Q: What does transition-state theory on HSE06-D3(BJ)//r²SCAN+rVV10 give for butanethiol adsorbed on AlN(0001) with 0.75 ML NH$_2$ + 0.25 ML NH$_3$ on the surface Al atoms (1.00 nm² cell) (remark: not checked against measurements; the polar slab has an unscreened field)?
A: The Arrhenius activation energy of molecular desorption (250 °C) is 0.46 eV, the log10 of the rate constant of molecular desorption in s⁻¹ (150 °C) is 11.5 and the log10 of the rate constant of molecular desorption in s⁻¹ (250 °C) is 12.6.

Q: What does rev-vdW-DF2 give for the reaction SiH3F* → SiH3* + F* on Mo(110) (remark: this method missed its lab check; it probably has a faster way to split)?
A: The activation barrier from the adsorbed reactant is 1.33 eV and the energy of the transition state relative to the gas-phase reactant is -1.16 eV.

Task: estimate the HSE06+rVV10 on r²SCAN+rVV10 geometries result for Bi adatom on freestanding 1H-MoS$_2$ (monolayer) with a triple S-column vacancy around one ring (remark: not checked against measurements; leaving the opening costs more).
Answer: barrier to pass through the sheet from where it lands 1.35 eV

Q: What does DFT-LDA give for Sn-substituted rutile TiO$_2$ (7 Sn_Ti per 8-f.u. cell) (one quasi-random cell, stress-free, space group Immm, the ideal rutile cell's axes a ≤ b, single domain at 0 K and fixed strain) (remark: the same calculation in r2SCAN+rVV10 missed its lab check; undoped rutile TiO2 comes out much too soft)?
A: The lowest principal static permittivity is 13.8, the middle principal static permittivity is 16.8 and the highest principal static permittivity is 18.3.